When SiMe3(OMe) adsorbed on W(110), with half a layer of O in threefold hollows (2×1) (coverage 0.88 × 10¹⁴ cm⁻², molecular state) is calculated with r2SCAN+rVV10 (remark: at best metastable, as a reacted form is lower in r2SCAN+rVV10), the Q_Bader(adsorbate), net is 0.03 e and the ΔΦ is -1.13 eV.

We ran r2SCAN+rVV10 on COS adsorbed on bare Ir(111) (coverage 0.98 per nm², intact) (remark: at best metastable, as a reacted form is lower in r2SCAN+rVV10) and found that its slab deformation energy is 0.38 eV, its distortion energy of the adsorbate, E_dist,ads is 1.13 eV, its interaction energy of adsorbate and substrate frozen in their adsorbed geometries is -2.31 eV, its nonlocal dispersion contribution to the adsorption energy is -0.36 eV, its adsorption-induced change in zero-point energy is 0.01 eV and its maximum adsorbate vibrational wavenumber (harmonic approximation) is 1611 cm-1.

We ran r²SCAN on a defect pair of a magnesium-on-silicon substitution and a carbon vacancy defect in 4H-silicon carbide (C on h and Si on k, m = 1 μB at charge -1, m = 0 μB at charge -2, q = -1 in a metastable configuration) (remark: this method missed its lab check) and found that its charge-state transition level (2-/-) referenced to the VBM is 2.49 eV and its charge-state transition level (2-/-) under the CBM is 0.12 eV.

When the gas-phase dissociative electron attachment e⁻ + AlH2(AsH3) → AlH(AsH3)⁻ (rearranged) + H is calculated with PBE0-D3(BJ)//ωB97X-D3(BJ) (remark: not checked against measurements), the thermochemical onset at 0 K is 0.10 eV.

We ran PBE0-D3(BJ) on the gas-phase reaction HfF4(PH3) → HfF4 + PH3 (remark: not checked against measurements) and found that its bond dissociation enthalpy, ΔH_298 is 40.7 kJ mol⁻¹ and its ΔS of reaction at T = 298 K and p = 1 bar is 123 J/(mol K).

When He migration by the interstitial mechanism in CuAl2 [I4/mcm] (at the highest saddle for diffusion in three dimensions, He next to 4 Al and 2 Cu) is calculated with r²SCAN, the partial charge on helium from Bader analysis is -0.20 e and the volume of the He atom's Bader basin is 5.0 Å³.

We ran HSE06 on tetragonal (P42/nmc) HfO2 with La on 3.12% of the cation sites, Al on 3.12% of the cation sites and compensating vacancies on 1.56% of the O sites (stress-free, one quasi-random Hf30LaAlO63 cell) (remark: not checked against measurements; the tetragonal cell is distorted, and is tetragonal only on average) and found that its calculated band gap (counting any defect levels) is 6.0 eV.

When an O atom (bonded to 1 In, 1 Ga and 1 Zn; 2.53 Å from the defect) at an O vacancy (charge 0; the missing O was bonded to 2 Ga and 1 Zn; nearest metals Zn at 1.4 Å, Ga at 1.7 Å, Ga at 2.8 Å, Ga at 3.6 Å and In at 3.7 Å) in amorphous InGaZnO4 of low density (5.24 g/cm³) is calculated with r²SCAN (remark: such values missed their lab check; a learned potential made the glass), the ¹⁷O QCC (C_Q) is 6.66 MHz and the asymmetry parameter of the nuclear quadrupole interaction is 0.44.